DFT (r2SCAN) gives CuTa5W8 (P4/mmm, tetragonal) a B_0 of 264 GPa. DFT (r2SCAN) gives AlAuIn2Li2Pd2Ti3 (I-4m2, tetragonal) a B_0 of 119 GPa. DFT (r2SCAN) gives AgOPTh (P4/nmm, tetragonal) a B_0 of 127 GPa. r2SCAN+U gives Nb3V3O8 (P21) a B_0 of 169 GPa. r2SCAN+rVV10 gives Ge4MnTe2 (P-3m1, trigonal) a B_0 of 58 GPa. DFT (r2SCAN) gives AuCaGa (Pnma, orthorhombic) a B_0 of 72 GPa. r2SCAN+rVV10 predicts that AgCaLiPdSb2 (R3m, rhombohedral) has a B_0 of 64 GPa. DFT-PBEsol predicts that K2PdS2 (Immm) has a B_0 of 37 GPa. r2SCAN+rVV10 gives Gd2MnIrB4 (P21/m) a B_0 of 162 GPa. DFT-PBEsol predicts that AcInMg2 (Fm-3m, cubic) has a B_0 of 40 GPa. r2SCAN+rVV10 gives BaC2Pd (P41, tetragonal) a B_0 of 88 GPa. DFT (r2SCAN) gives Al2Cu2LaO10Sr3 (P21, monoclinic) a B_0 of 124 GPa. r2SCAN+rVV10 gives Mg2InSbTe2 (P3m1) a B_0 of 41 GPa. DFT (r2SCAN) gives Ba2PRb2Sb (P-6m2, hexagonal) a B_0 of 26 GPa. r2SCAN+rVV10 predicts that Ge2Te3 (C2, monoclinic) has a B_0 of 17 GPa. DFT (r2SCAN) gives AuIn5S8 (F-43m, cubic) a B_0 of 77 GPa. DFT-PBEsol predicts that Mg6Au3Sn (P4/mmm) has a B_0 of 57 GPa. DFT (r2SCAN) gives CoHfTe (F-43m, cubic) a B_0 of 135 GPa. DFT (r2SCAN) predicts that Na2NiO4Ti (P2/m, monoclinic) has a B_0 of 128 GPa. DFT (r2SCAN) gives LaLiMg2 (F-43m, cubic) a B_0 of 33 GPa. DFT (r2SCAN) predicts that CdIn (I41md, tetragonal) has a B_0 of 44 GPa. DFT (r2SCAN) predicts that Co2Na2PtTe6 (P-31m, trigonal) has a B_0 of 39 GPa. DFT (r2SCAN) predicts that Ir2P2Sr (P3221, trigonal) has a B_0 of 143 GPa. DFT (r2SCAN) gives MgTc8Zr3 (P3m1, trigonal) a B_0 of 216 GPa. DFT (r2SCAN) gives Al2FeSi2 (C2/m, monoclinic) a B_0 of 120 GPa. DFT (r2SCAN) gives GaHf3O16TaZr3 (P1, triclinic) a B_0 of 201 GPa. r2SCAN+U gives MoO3W (R3c, rhombohedral) a B_0 of 182 GPa. DFT (r2SCAN) gives ordered Sr0.25Ca0.75Te (Pm-3m, cubic) a B_0 of 39 GPa. r2SCAN+rVV10 gives Ag4CuI5 (P-1, triclinic) a B_0 of 19 GPa. DFT (r2SCAN) predicts that Be2ZnPo3 (Fdd2) has a B_0 of 48 GPa. DFT (r2SCAN) predicts that KZn2Sb2 (I4/mmm) has a B_0 of 28 GPa. r2SCAN+rVV10 gives CaCl2PtTe2 (P-3m1, trigonal) a B_0 of 26 GPa.